Computed values

In2Ga2AsP2Sb [P2]; PBEsol; highest zone-centre vibration of the computed cell: 310.1 cm⁻¹; energy of mixing from In2Ga2P3Sb and In2Ga2As3Sb in the Cmm2 structure: 2.546 meV/atom
AgAuTlBiCl6 [R3]; PBEsol; highest zone-centre vibration of the computed cell: 258.1 cm⁻¹
VPtAl [F-43m]; BEEF-vdW; highest zone-centre vibration of the computed cell: 333.2 cm⁻¹
Ba2TlTaO6 [Fm-3m]; HSEsol; highest zone-centre vibration of the computed cell: 846.5 cm⁻¹
RbBr2 [C2/m]; SG4; highest zone-centre vibration of the computed cell: 215.3 cm⁻¹
Li3InAl2Se6 [I-4]; HSE06; highest zone-centre vibration of the computed cell: 401.2 cm⁻¹
SiSO [I212121]; PBEsol; highest zone-centre vibration of the computed cell: 948.1 cm⁻¹
Na2MgZnSb2 [P-4m2]; r²SCAN; highest zone-centre vibration of the computed cell: 254.3 cm⁻¹
MgCd4Se3S2 [C2]; HSE06; highest zone-centre vibration of the computed cell: 330.5 cm⁻¹; energy of mixing from MgCd4S5 and MgCd4Se5 in the I-4 structure: 1.251 meV/atom
RbTaSI4 [C2]; PBEsol; highest zone-centre vibration of the computed cell: 434.9 cm⁻¹
CaThIBr5 [P1]; r²SCAN+D3(BJ); highest zone-centre vibration of the computed cell: 216.2 cm⁻¹; energy of mixing from CaThI6 and CaThBr6 in the C2/m structure: 1.316 meV/atom
MnGa4 [Im-3m], biaxially strained by +1% in the (111) plane; MACE-MPA-0 (machine-learned potential); highest zone-centre vibration of the computed cell: 256.9 cm⁻¹; energy relative to the unstrained cell: 1.849 meV/atom; mean in-plane stress, positive in tension: 1.637 GPa
Cd3PbSn2Se4Te2 [C2]; PET-OMat-S (machine-learned potential); highest zone-centre vibration of the computed cell: 139.8 cm⁻¹
Na2AgTlBr6 [R3]; r²SCAN; highest zone-centre vibration of the computed cell: 158.4 cm⁻¹
MgCdCu4O6 [Pmm2]; r²SCAN; highest zone-centre vibration of the computed cell: 575.0 cm⁻¹; energy of mixing from MgCu2O3 and CdCu2O3 in the Pmmn structure: 7.341 meV/atom
BaCa5HfO8 [Immm]; HSE06; highest zone-centre vibration of the computed cell: 612.4 cm⁻¹; energy of mixing from Ba6HfO8 and Ca6HfO8 in the Fm-3m structure: 58.42 meV/atom